Relaxed structures from a DFT study of Be on Al's site next to Zr on Al's site in AlN (P63mc)

They can include metastable forms, forms that only their symmetry keeps from distorting, and reference structures, such as a clean host or a free molecule. Many lattices were held, and may come from another functional. Learned potentials proposed many of the starting structures, and made any amorphous part.

A supercell with the defect (78 Al, 1 Be, 80 N and 1 Zr atoms, charge +1, net moment 1 μB), relaxed in HSE06:
160
Lattice="-12.4285 0 0 6.2142 -5.3817 9.9579 -1.5536 13.4542 0" pbc="T T T"
Al -3.099 1.794 0.001
Al -6.182 1.855 0.003
Al -10.887 4.494 0.002
Al -4.646 4.501 0.007
Al -1.55 4.471 0.005
Al -12.443 7.16 0.008
Al -6.203 7.162 0.005
Al -3.097 7.182 0.006
Al -7.738 9.813 -0.001
Al -4.644 9.863 0.001
Al -6.15 12.557 0
N -4.661 -0.897 1.896
N -1.556 -0.895 1.898
N -9.318 1.8 1.892
N -6.217 1.795 1.898
N -3.107 1.79 1.9
N 0.001 1.795 1.897
N -10.876 4.486 1.901
N -7.768 4.485 1.895
N -4.658 4.486 1.909
N -1.554 4.484 1.908
N -9.323 7.176 1.895
N -6.211 7.172 1.907
N -3.106 7.174 1.911
N -0.004 7.173 1.91
N -10.874 9.863 1.893
N -7.767 9.866 1.895
N -4.658 9.867 1.906
N -1.556 9.864 1.903
N -7.768 -0.898 1.975
N -10.869 -0.897 2.157
Al -7.769 0.932 2.528
Al -4.658 0.9 2.492
Al -1.552 0.899 2.491
Al -10.875 0.957 2.505
Al -9.32 3.602 2.489
Al -6.215 3.596 2.489
Al -3.106 3.584 2.489
Al -0.002 3.591 2.486
Al -10.875 6.278 2.488
Al -7.77 6.278 2.483
Al -4.656 6.279 2.499
Al -1.557 6.276 2.501
Al -9.318 8.961 2.488
Al -6.209 8.965 2.487
Al -3.108 8.962 2.495
Al -0.005 8.964 2.491
Al -7.734 11.645 2.521
Al -1.605 11.635 2.501
Al -4.658 11.662 2.489
Al -10.849 11.609 2.557
N -9.317 -1.803 4.428
N -6.209 -1.796 4.403
N -3.108 -1.787 4.387
N -0.003 -1.79 4.398
N -7.77 0.901 4.407
N -4.664 0.897 4.389
N -1.553 0.898 4.391
N 1.558 0.904 4.401
N -9.321 3.587 4.388
N -6.219 3.585 4.386
N -3.108 3.582 4.387
N 0.003 3.585 4.387
N -7.773 6.276 4.38
N -4.658 6.28 4.41
N -1.559 6.28 4.414
N 1.555 6.277 4.386
N -9.321 8.971 4.387
N -6.219 8.973 4.383
N -3.107 8.967 4.411
N 0.005 8.971 4.388
Al -7.759 -0.894 4.997
Al -4.658 -0.892 4.988
Al -1.559 -0.89 4.985
Al 1.552 -0.892 4.991
Al -9.319 1.803 4.998
Al -6.211 1.796 4.988
Al -3.108 1.791 4.98
Al -0.004 1.796 4.985
Al -7.77 4.485 4.976
Al -4.663 4.471 4.965
Al -1.553 4.471 4.969
Al 1.554 4.483 4.978
Al -9.322 7.173 4.973
Al -6.228 7.179 4.959
Al -3.109 7.174 5
Al 0.01 7.176 4.97
Al -7.769 9.862 4.988
Al -4.672 9.875 4.966
Al -1.543 9.868 4.975
Al 1.557 9.852 5.001
N -6.216 -3.589 6.885
N -3.124 -3.574 6.864
N 0.016 -3.574 6.869
N 3.109 -3.591 6.891
N -7.765 -0.9 6.89
N -4.666 -0.893 6.883
N -1.555 -0.896 6.884
N 1.559 -0.892 6.884
N -6.218 1.787 6.881
N -3.109 1.791 6.883
N 0.003 1.787 6.882
N 3.11 1.796 6.89
N -7.769 4.485 6.877
N -4.669 4.462 6.863
N -1.55 4.464 6.869
N 1.555 4.483 6.88
N -9.323 7.178 6.871
N -6.236 7.182 6.853
N 0.015 7.18 6.87
N -3.114 7.175 6.963
Al -4.721 6.246 7.404
Al -1.508 6.25 7.416
Al -3.109 9.031 7.409
Al -6.213 -1.797 7.478
Al -3.115 -1.781 7.467
Al 0.007 -1.777 7.469
Al 3.109 -1.794 7.475
Al -7.768 0.893 7.478
Al -4.665 0.899 7.473
Al -1.554 0.9 7.472
Al 1.559 0.9 7.477
Al -6.227 3.575 7.467
Al -3.111 3.583 7.461
Al 0.01 3.577 7.467
Al 3.11 3.59 7.476
Al -7.782 6.276 7.461
Al 1.566 6.276 7.466
Al -6.219 8.969 7.463
Al 0.004 8.971 7.469
Al 3.109 8.966 7.474
N -1.554 -4.325 9.315
N -4.869 6.231 9.312
N -1.441 6.212 9.324
N -4.651 -4.571 9.375
N 1.547 -4.486 9.372
N 4.66 -4.485 9.37
N -6.207 -1.815 9.377
N -3.125 -1.775 9.366
N 0.013 -1.757 9.368
N 3.107 -1.797 9.375
N -4.668 0.904 9.373
N -1.557 0.908 9.372
N 1.566 0.904 9.375
N 4.657 0.882 9.377
N -6.241 3.557 9.366
N -3.121 3.612 9.369
N 0.022 3.567 9.369
N 3.122 3.597 9.375
N -7.728 6.312 9.367
N 1.593 6.276 9.368
Be -6.293 7.17 9.508
Al -4.724 4.452 9.95
Zr -3.165 7.175 9.863
Al -6.199 -3.627 9.952
Al -3.162 -3.555 9.95
Al -1.56 -0.888 9.954
Al -3.115 1.798 9.955
Al 4.674 4.516 9.951
Al 3.148 7.181 9.954
